Calculated properties

DFT-r2SCAN gives the (101) MnAl<sub>3</sub> surface [No. 139] (Al-terminated, with Mn beneath) a work function of 4.55 eV.

DFT-r2SCAN predicts that the (10-11) FeNb<sub>3</sub>S<sub>6</sub> surface [No. 182] (S-terminated, with Nb, S, S, Nb, S, S, Nb, S and Fe beneath) has a work function of 4.56 eV.

DFT-r2SCAN gives the (011) Mn<sub>3</sub>Se<sub>4</sub> surface [No. 2] (Se-terminated, with Mn beneath) a work function of 5.43 eV.

DFT-r2SCAN predicts that the (210) ordered Hf<sub>0.25</sub>Zr<sub>0.75</sub>C surface [No. 221] (HfZrC<sub>2</sub>-terminated, with Zr<sub>2</sub>C<sub>2</sub> beneath) has a work function of 3.60 eV.

DFT-r2SCAN gives the (10-10) surface of Zr6CO [P-31c] (ending in half a plane of Zr4O2 over Zr4C) a work function of 3.26 eV.

DFT-r2SCAN gives the (0001) Zr<sub>6</sub>CuBi<sub>2</sub> surface [No. 189] (Zr<sub>3</sub>Bi<sub>2</sub>-terminated, with Zr<sub>3</sub>Cu beneath) a work function of 3.83 eV.

DFT-r2SCAN gives the (111) surface of D03 Fe3Ga [Fm-3m] (ending in half a plane of Fe over Fe and Fe) a work function of 3.93 eV.

DFT-r2SCAN predicts that the (010) Sr<sub>2</sub>InGa<sub>2</sub> surface [No. 12] (Sr<sub>2</sub>InGa<sub>2</sub>-terminated, with Sr<sub>2</sub>InGa<sub>2</sub> beneath) has a work function of 3.18 eV.

DFT-r2SCAN predicts that the (001) Zr<sub>3</sub>ZnIn<sub>2</sub> surface [No. 123] (Zr-terminated, with Zn beneath) has a work function of 4.01 eV.

DFT-r2SCAN gives the (11-20) Y<sub>2</sub>Co<sub>12</sub>P<sub>7</sub> surface [No. 174] (CoP-terminated, with P beneath) a work function of 4.59 eV.

DFT-r2SCAN predicts that the (110) V<sub>7</sub>Ge surface [No. 200] (terminated by 2 V, with 2 V and 2 V beneath) has a work function of 3.80 eV.

DFT-r2SCAN predicts that the (100) surface of Ba15SrCa4 [P4/mmm] (ending in 10 Ba over Ba5SrCa4) has a work function of 2.69 eV.

DFT-r2SCAN gives the (110) FeIr<sub>7</sub> surface [No. 225] (terminated by half a layer of Ir, with FeIr<sub>3</sub> beneath) a work function of 4.96 eV.

DFT-r2SCAN predicts that the (110) FePt<sub>4</sub> surface [No. 87] (terminated by half a layer of Fe, with Pt beneath) has a work function of 4.80 eV.

DFT-r2SCAN gives the (010) surface of Mn2CoAl2B2 [Cmmm] (ending in Mn over B) a work function of 3.63 eV.

DFT-r2SCAN predicts that the (101) surface of YPd2B2C [I4/mmm] (ending in half a plane of Y over Pd) has a work function of 2.84 eV.

DFT-r2SCAN predicts that the (0001) surface of SrRuO3 [R-3c] (ending in SrO3 over Ru) has a work function of 4.36 eV. Measurements on SrRuO3 (Pnma) find a work function of 4.95 eV.

DFT-r2SCAN predicts that the (010) Hf<sub>6</sub>C<sub>5</sub> surface [No. 12] (terminated by half a layer of Hf<sub>2</sub>C, with Hf<sub>2</sub>C<sub>2</sub> beneath) has a work function of 2.96 eV.

DFT-r2SCAN predicts that the (110) RhSn<sub>2</sub> surface [No. 64] (Sn-terminated, with Rh beneath) has a work function of 4.46 eV.

DFT-r2SCAN gives the (011) surface of BaAg2In5 [Immm] (ending in Ba over In) a work function of 2.23 eV.

DFT-r2SCAN predicts that the (001) HfTi<sub>5</sub>C<sub>5</sub> surface [No. 12] (TiC-terminated, with C beneath) has a work function of 4.22 eV.

DFT-r2SCAN gives the (061) Mn<sub>3</sub>Al<sub>2</sub>B<sub>2</sub> surface [No. 65] (B-terminated, with Mn beneath) a work function of 4.59 eV.

DFT-r2SCAN gives the (10-11) Ba<sub>5</sub>Al<sub>5</sub>Si surface [No. 187] (terminated by half a layer of Ba, with Al (out of BaAl) and Al beneath) a work function of 2.14 eV.

DFT-r2SCAN predicts that the (001) La<sub>5</sub>Cu<sub>4</sub>As<sub>4</sub>O<sub>4</sub>Cl<sub>2</sub> surface [No. 139] (Cl-terminated, with La beneath) has a work function of 5.00 eV.